First-principles data

## ordered ZrSSe$_{0.5}$Te$_{0.5}$ (Cm)
rev-vdW-DF2 results
volume: 25.2 Å³/atom